Q: What does r2SCAN+rVV10 give for the reaction W-O + H2S → W-SH + H-O of one molecule with one W-O bond in non-crystalline WO3 (in the product structure for one 1.94 Å bond of the attacked WO5 unit, selected for low transition-state energy, the leaving O bridging 2 W at an angle of 105°) (remark: a learned potential made the glass; other bonds change too; its cells are open ones, with large voids; the attacked bond doesn't fully break)?
A: The Bader charge of the attacked W is 2.88 e, the Bader charge of the leaving O is -1.23 e, the Bader charge of the molecule's S is -0.34 e and the Bader charge of the transferred H is 0.65 e.